Relaxed structures from a DFT study of CH2CCHNH adsorbed on Al/Cu-terminated θ-CuAl2(101)

They can include metastable forms and reference structures, such as a clean host or a free molecule. Learned potentials proposed many of the starting structures, and made any amorphous part.

A slab (Al48C3Cu24H4N), relaxed in rev-vdW-DF2 with the first 30 atoms held:
80
Lattice="12.0884 0 0 -3.0221 11.6434 0 0 0 22.5" pbc="T T F"
Al 3.979 2.763 6
Al 10.023 2.763 6
Al 0.957 6.644 6
Al 7.001 6.644 6
Al -2.065 10.525 6
Al 3.979 10.525 6
Cu 0 1.254 6.348
Cu 6.044 1.254 6.348
Cu 3.022 5.135 6.348
Cu 9.066 5.135 6.348
Cu 0 9.016 6.348
Cu 6.044 9.016 6.348
Al 0.957 3.626 6.696
Al 7.001 3.626 6.696
Al 3.979 7.507 6.696
Al 10.023 7.507 6.696
Al 0.957 11.388 6.696
Al 7.001 11.388 6.696
Al 2.065 1.235 7.896
Al 8.11 1.235 7.896
Al -0.957 5.116 7.896
Al 5.088 5.116 7.896
Al 2.065 8.997 7.896
Al 8.11 8.997 7.896
Cu 3.022 3.607 8.244
Cu 9.066 3.607 8.244
Cu 0 7.488 8.244
Cu 6.044 7.488 8.244
Cu 3.022 11.369 8.244
Cu 9.066 11.369 8.244
Al 5.075 2.077 8.592
Al 11.092 2.081 8.592
Al 2.044 5.955 8.621
Al 8.084 5.964 8.602
Al -0.985 9.836 8.586
Al 5.064 9.834 8.582
Al 7.015 3.592 9.716
Al 3.976 7.474 9.739
Al 10.037 7.451 9.745
Al 7.023 11.302 9.715
Al 0.953 3.554 9.756
Al 0.952 11.33 9.751
Cu 2.996 2.041 10.137
Cu 2.982 9.804 10.117
Cu 9.044 9.784 10.139
Cu 9.042 2.046 10.175
Cu -0.034 5.912 10.151
Cu 6.01 5.939 10.16
Al 7.026 0.434 10.497
Al 0.952 0.483 10.498
Al 3.964 4.406 10.508
Al 7.018 8.191 10.548
Al 0.929 8.272 10.492
Al 9.931 4.412 10.561
Al 5.031 1.941 11.612
Al 11.087 1.983 11.625
Al 2.031 5.928 11.695
Al 5.007 9.709 11.657
Al -1.018 9.761 11.661
Cu 9.109 0.333 11.946
Cu 6.003 4.205 11.925
Al 8.005 5.865 11.865
Cu 3.016 0.426 12.028
Cu 0.017 4.306 12.025
Cu 2.96 8.229 12.005
Cu 9.097 8.179 12.033
Al 1.645 2.508 12.336
Al 7.735 2.462 12.278
Al -1.343 6.417 12.328
Al 4.849 6.761 12.336
Al 7.718 10.24 12.339
Al 1.649 10.308 12.34
C 6.885 5.156 13.482
N 8.197 3.194 13.949
C 5.927 6.231 13.963
C 7.634 4.358 14.341
H 6.423 7.146 14.344
H 8.868 2.785 14.6
H 5.241 5.865 14.747
H 7.795 4.665 15.387

A slab (Al48C3Cu24H4N), relaxed in rev-vdW-DF2 with the first 30 atoms held:
80
Lattice="12.0884 0 0 -3.0221 11.6434 0 0 0 22.5" pbc="T T F"
Al 3.979 2.763 6
Al 10.023 2.763 6
Al 0.957 6.644 6
Al 7.001 6.644 6
Al -2.065 10.525 6
Al 3.979 10.525 6
Cu 0 1.254 6.348
Cu 6.044 1.254 6.348
Cu 3.022 5.135 6.348
Cu 9.066 5.135 6.348
Cu 0 9.016 6.348
Cu 6.044 9.016 6.348
Al 0.957 3.626 6.696
Al 7.001 3.626 6.696
Al 3.979 7.507 6.696
Al 10.023 7.507 6.696
Al 0.957 11.388 6.696
Al 7.001 11.388 6.696
Al 2.065 1.235 7.896
Al 8.11 1.235 7.896
Al -0.957 5.116 7.896
Al 5.088 5.116 7.896
Al 2.065 8.997 7.896
Al 8.11 8.997 7.896
Cu 3.022 3.607 8.244
Cu 9.066 3.607 8.244
Cu 0 7.488 8.244
Cu 6.044 7.488 8.244
Cu 3.022 11.369 8.244
Cu 9.066 11.369 8.244
Al 5.056 2.076 8.607
Al 11.099 2.065 8.612
Al 2.041 5.957 8.577
Al 8.081 5.954 8.586
Al 5.042 9.839 8.587
Al -0.957 9.85 8.604
Al 0.939 3.604 9.707
Al 7.013 3.569 9.737
Al 4.005 7.42 9.711
Al 10.019 7.448 9.75
Al 0.991 11.349 9.754
Al 6.989 11.309 9.751
Cu 9.027 2.026 10.143
Cu -0.042 5.924 10.121
Cu 6.02 5.895 10.14
Cu 9.032 9.796 10.134
Cu 2.981 2.066 10.177
Cu 2.997 9.802 10.179
Al 0.897 0.533 10.508
Al 6.904 0.532 10.546
Al 4.001 4.311 10.543
Al 9.989 4.389 10.489
Al 0.992 8.182 10.487
Al 6.995 8.235 10.498
Al -1.04 9.698 11.614
Al 5.04 9.733 11.615
Al 11.072 2.049 11.695
Al 1.984 5.799 11.66
Al 8.036 5.866 11.668
Cu 2.912 0.345 11.914
Al 4.979 1.976 11.888
Cu 3.068 8.069 11.944
Cu 9.07 0.418 12.02
Cu -0.061 4.338 11.995
Cu 6.065 4.279 12.035
Cu 9.049 8.175 12.028
Al 7.735 2.542 12.316
Al 1.793 2.836 12.306
Al 4.698 6.34 12.346
Al -1.39 6.405 12.338
Al 1.634 10.139 12.295
Al 7.677 10.261 12.332
C 4.208 0.904 13.461
C 1.974 11.324 13.889
N 2.472 2.524 14.025
H 3.066 11.487 13.951
C 3.386 1.572 14.36
H 2.065 3.011 14.824
H 1.624 10.894 14.844
H 3.465 1.336 15.434
